MoZn₃ (Pm-3m, cubic), (111) facet, 6.6 Å slab; HSE06; density of states N(E) averaged over approximately EF ± 0.2 eV: 0.677 states/eV per atom
BaMg₃ (P6₃/mmc, hexagonal); PBEsol; density of states N(E) averaged over approximately EF ± 0.2 eV: 1.027 states/eV per atom